First-principles data

1. diamond(111), with one H on each top C atom, recoil ejection of C from the surface, kick along the outward normal to the C atom, which has 4 C-C bonds to the surface and lies 1.59 Å below the highest atom, 0.88 nm² cell at 0 K, one trajectory after a recoil of 25.55 eV: r²SCAN molecular dynamics force pulling the C back (at 39.54 fs) -0.21 eV/Å, force pulling the C back (at 51.78 fs) 0.12 eV/Å, force pulling the C back (at 63.2 fs) 0.13 eV/Å